Compound  Space group  Case  Theory  Remark  Result
the gas-phase dissociative ionization e⁻ + YOF → YO + F⁺ + 2 e⁻  -  -  PBE0-D3(BJ)//ωB97X-D3(BJ)  not checked against measurements  thermodynamic threshold energy at 0 K 23.22 eV
Ti on Mo's site in free-standing monolayer 2H-MoTe2  -  -  HSE  a lower bound, as the guest's own compounds aren't counted; not checked against measurements  neutral defect formation energy under Mo-rich conditions, with μ_Ti referenced to hcp Ti -0.57 eV; neutral defect formation energy under Te-rich conditions, with μ_Ti referenced to hcp Ti -1.57 eV
amorphous Ga-Zn mixed oxide with a molar Ga-to-Zn ratio of 1:2  -  Ga atom (bonded to 4 O; 3.76 Å from the defect) at an O vacancy holding one H (charge -1; as H on metal; the missing O was bonded to 2 Ga and 1 Zn; nearest metals Ga at 1.6 Å, Ga at 1.7 Å, Zn at 2.1 Å, Zn at 2.6 Å and Zn at 3.5 Å)  r²SCAN  not checked against measurements; a learned potential made the glass; metals trap two of the electrons, and in HSE06 such forms are almost never as stable as charge +1; without the cell's charged background, about 0.2 eV higher per unit of positive charge; with the core hole its sign may differ  initial-state contribution to the Ga 1s binding energy shift from the average over Ga atoms in the defect-free film 0.24 eV; change in the atom's initial-state Ga 1s binding energy on introducing the defect 0.03 eV
an isolated pair of neutral B and Si atoms  -  lowest electronic state found, relative to the separate atoms  scalar-relativistic LDA  not checked against measurements  pair interaction energy at an interatomic distance of 1.3 Å 3.064 eV; pair interaction energy at an interatomic distance of 1.4 Å 0.112 eV; pair interaction energy at an interatomic distance of 1.5 Å -1.730 eV; pair interaction energy at an interatomic distance of 1.6 Å -2.966 eV
gaseous TeO2Cl2  -  name: dichlorodioxotellurium  r2SCAN-D4//ωB97X-D3(BJ)  not checked against measurements  vertical IE 11.36 eV; IP_ad 10.96 eV; vertical electron affinity 2.28 eV; anion vertical detachment energy 4.99 eV
a-TiO<sub>2</sub> slab with 4.1 surface OH per nm²  -  reaction [C2H5O]* + MoO2Cl2 → Cl* + [C2H5O]MoO2Cl at a full inhibitor layer of ethanol (bound by EtOH + OH* → C2H5O* + H2O; 4.1 per nm²), 1.46 nm² cell, gas at 10 Pa  transition-state theory on rev-vdW-DF2//r2SCAN+rVV10  not checked against measurements; in the adsorbed product the ligand only bridges to the surface; no saddle was found; one patch of a glass that a learned potential made; the products lie above the transition state; with estimated vibrations  common logarithm of the net per-site reaction rate in s⁻¹ at 250 °C, competition from other reactions ignored 4.2; common logarithm of the net per-site reaction rate in s⁻¹ at 400 °C, competition from other reactions ignored 4.1; common logarithm of the net per-site reaction rate in s⁻¹ at 550 °C, competition from other reactions ignored 3.8
gas-phase dissociative electron attachment e⁻ + InMe(NCO) → InMe + NCO⁻  -  -  B2GP-PLYP-D3(BJ)//ωB97X-D3(BJ)  not checked against measurements  thermodynamic threshold energy at 0 K -0.90 eV
RuSiTi  Ima2  r2SCAN structure, axes c < a < b  PBEsol + Boltzmann transport with a constant mean free path  the same calculation in r2SCAN missed its lab check; a component's sign depends on the scattering that is assumed; so anisotropic that a polycrystal's value can lie far from the mean  ordinary R<sub>H</sub> (B ∥ a, B → 0, 295 K) 1.87 ×10⁻¹⁰ m³/C; low-field Hall coefficient R<sub>0</sub> for H ∥ b at T = 295 K 5.30 ×10⁻¹⁰ m³/C; weak-field ordinary Hall constant at 295 K for a c-axis field (positive if hole-like) -10.7 ×10⁻¹⁰ m³/C; ordinary R<sub>H</sub> at 295 K (low-field limit, directional average, negative if electron-like) -1.17 ×10⁻¹⁰ m³/C
slab model of the orthorhombic Pca21 Hf<sub>0.5</sub>Zr<sub>0.5</sub>O<sub>2</sub> (101) surface (free-standing, 6 cation layers)  -  polar axis c, Hf and Zr in alternate planes, with 1 × (OH⁻ added on the positive face and H⁺ added on the negative face) per 37 Å² cell  r2SCAN+rVV10  not checked against measurements  ⟨M–O⟩ bond length of 2-coordinated O at the positive polar (P⁺) termination 2.03 Å; mean Bader charge q<sub>B</sub> of μ_2-O at the surface on the positive side of the polarization -1.28 e; ⟨M–O⟩ bond length of 3-coordinated O at the positive polar (P⁺) termination 2.17 Å; mean Bader charge q<sub>B</sub> of μ_3-O at the surface on the positive side of the polarization -1.33 e; average cation–OH bond length for 2-fold coordinated OH on the positive polar surface 2.21 Å; mean q<sub>Bader</sub> of OH bound to 2 cations (P+ surface) -0.70 e
C<sub>2</sub>H<sub>2</sub> on trimethylsilylated α-cristobalite SiO<sub>2</sub>(101) (2.4 OSiMe3 and 2.4 OH per nm²)  -  coverage 0.61 per nm², reacted: C3H5 (with CH3 from the surface, on Si)  HSE06-D3//r2SCAN+rVV10  not checked against measurements; one of several forms of this termination; other products may be lower  reactive chemisorption energy, gas-phase reference (negative = exothermic) -2.12 eV
zinc-blende GaAs  F-43m  Sb on Ga's site  HSE  spin-orbit coupling matters here, and is left out  (2+/+) thermodynamic transition level above the valence band edge 0.78 eV; (2+/+) thermodynamic transition level below the conduction band edge 0.58 eV; (+/0) thermodynamic transition level above the valence band edge 1.12 eV; (+/0) thermodynamic transition level below the conduction band edge 0.23 eV
the reaction Rh(acac)3* → Rh(CH3C(O)CHC(CH2)O)(acac)2* + H* on Rh(111) precovered with 7.6 H per nm²  -  1.57 nm² cell, acac: acetylacetonate  rev-vdW-DF2  this method missed its lab check on clean surfaces' barriers  activation energy (E<sub>a</sub>) relative to the adsorbed reactant state 0.58 eV; ΔE<sub>TS</sub> relative to the clean surface (gas-phase reference for both) 0.41 eV